Computed values

* CaCo2SiP [I4mm]: r2SCAN net moment 0.00 μB per atom
* SbCl2F5 [P-1]: r2SCAN + spin-orbit coupling valence spin splitting 0.00 meV, valence spin splitting coefficient α 0.00 eV Å, conduction spin splitting 0.00 meV, conduction spin splitting coefficient α 0.00 eV Å
* AgGa8Al2 [P4/mmm]: r2SCAN plasma frequency 8.90 eV, rms Fermi velocity 12.6 ×10⁵ m/s, resistivity times mean free path 8.28 ×10⁻¹⁶ Ω m², lowest plasma frequency 7.03 eV, highest plasma frequency 9.71 eV, resistivity times mean free path along best axis 7.16 ×10⁻¹⁶ Ω m²
* Y3Mg3Pd2Zn [P-62m]: r2SCAN wavelength (dip in reflectance) 410 nm, reflectance (dip in reflectance) 52 %
* Ba2HoCu3O6 [P4/mmm]: r2SCAN bulk modulus 106 GPa
* Cs3K3MnCl8 [R-3m]: r2SCAN+U+rVV10 electrons per atom (filled shells, Cs 5p) 6.0, band centre from the valence band top (filled shells, Cs 5p) -6.95 eV, electrons per atom (filled shells, K 3p) 6.0, band centre from the valence band top (filled shells, K 3p) -11.85 eV, electrons per atom (filled shells, Mn 3d) 5.2, band centre from the valence band top (filled shells, Mn 3d) -2.44 eV
* NiAu4Zn2 [I4/mmm]: r2SCAN reflectance (450 nm) 62 %, reflectance (550 nm) 71 %, reflectance (633 nm) 71 %, reflectance (650 nm) 71 %
* Rb4Mn3SnCl12 [Im-3m], 119Sn Mössbauer spectrum: r2SCAN+rVV10 isomer shift against CaSnO3 or SnO2 (Sn) 4.35 mm/s, quadrupole splitting (Sn) 0.00 mm/s